| Compound | Space group | Theory | E_form [eV/atom] |
|---|---|---|---|
| rhombohedral Mg2ZrGeO6 | R3 | PBE | -2.6 |